[PBEsol+D3] MgCaTe2 [P4/mmm]: bulk modulus B = 47 GPa
[HSE06] ZnPtHfMg [F-43m], under 15 GPa: theoretical VBM–CBM gap = 0.00 eV
[r2SCAN+D3(BJ)] AlGa3P4 [Pmm2] (remark: doubtful: it includes the strain energy of another functional's geometry): formation energy from the elements = -0.57 eV per atom
[GW (G0W0@r2SCAN)] AlYN2 [P3m1], -1.5% axial strain in the [1-100] direction: theoretical VBM–CBM gap = 2.74 eV
[PET-OMAD-S (machine-learned potential)] SnCuNb [P63/mmc]: lowest zone-centre optic mode frequency (negative when imaginary) = 51.21 cm^-1
[PBEsol] Al4CdZn3As4O4 [P1]: polycrystalline longitudinal sound velocity = 5.020 km s⁻¹, vt (polycrystal) = 2.453 km s⁻¹, θD from the mean sound velocity = 320.2 K
[r2SCAN] Al5AsSb4 [R3m]: average electron effective mass = 0.15 m₀
[vdW-DF3-opt2] AlHgSF [P3m1] (remark: without LO-TO splitting): highest-frequency Γ mode without LO–TO splitting = 836 cm^-1